First-principles data

1. amorphous SiO2 with 4.1 OH/nm², band of the O-H stretch of weakly hydrogen-bonded OH bonded to Si (one mode per cell) at the reacting site before the step O-H* + (O)2Hf(C5H5)(NMe2)* → (O)3Hf(C5H5)* + HNMe2 (earlier: HfCp(NMe2)3 binds at O-H and loses NMe2 as HNMe2, then the grafted group loses NMe2 as HNMe2 to another O-H), 1.5 nm² cell: r²SCAN+rVV10 (remark: such values missed their lab check in r2SCAN+rVV10; one small patch, and a learned potential made the glass) harmonic wavenumber 3761 1/cm, ν̃_harm with H replaced by ²H 2738 1/cm